Computed values

Q: What does PBEsol give for NiAs-type MgTe(11-20) surface (film 6.3 angstroms in thickness)?
A: The surface formation energy is 0.56 J m-2.

Q: What does r²SCAN give for orthorhombic Ni2Si2Y3(010) surface (Immm, no. 71) (film 10.1 angstroms in thickness)?
A: The surface formation energy is 1.63 J m-2.

Q: What does r²SCAN give for the (100) surface of SnSe (I4/m) (11.4 Å film)?
A: The surface formation energy is 0.07 J m-2.

Q: What does SevenNet-0 (machine-learned potential) give for orthorhombic AuPd4(001) surface (Immm, no. 71) (film 20.8 angstroms in thickness)?
A: The surface formation energy is 1.54 J m-2.

Q: What does PBEsol give for monoclinic BrCaI2Rb(010) surface (P2_1/m, no. 11) (film 6.9 angstroms in thickness)?
A: The surface formation energy is 0.22 J m-2.

Task: estimate the LDA result for the (110) surface of LaAuSn (F-43m) (9.7 Å film) (remark: doubtful: it includes the strain energy of another functional's geometry).
Answer: surface formation energy 1.24 J m-2

Q: What does SOGGA give for tetragonal CaCu4Zn2(101) surface (I4/mmm, no. 139) (film 11.7 angstroms in thickness) (remark: doubtful: it includes the strain energy of another functional's geometry)?
A: The surface formation energy is 1.49 J m-2.

Task: estimate the HSE06 result for tetragonal CaIn3Sc2(101) surface (P4/mmm, no. 123) (film 13.6 angstroms in thickness) (remark: doubtful: it includes the strain energy of another functional's geometry).
Answer: surface formation energy 0.97 J m-2

Task: estimate the HSE06 result for orthorhombic Ag2Al8Cu3(110) surface (Cmmm, no. 65) (film 13.7 angstroms in thickness) (remark: doubtful: it includes the strain energy of another functional's geometry).
Answer: surface formation energy 1.09 J m-2

Task: estimate the N12 result for the (110) surface of Fe8Ir (I4/mmm) (12.1 Å film) (remark: doubtful: it includes the strain energy of another functional's geometry).
Answer: surface formation energy 2.78 J m-2

Q: What does r2SCAN+D3(BJ) give for tetragonal Al5NbRh4(110) surface (P4/mmm, no. 123) (film 8.3 angstroms in thickness) (remark: doubtful: it includes the strain energy of another functional's geometry)?
A: The surface formation energy is 2.44 J m-2.

Task: estimate the BEEF-vdW result for tetragonal AgCuSn(100) surface (I4/mmm, no. 139) (film 4.1 angstroms in thickness) (remark: doubtful: it includes the strain energy of another functional's geometry).
Answer: surface formation energy 0.64 J m-2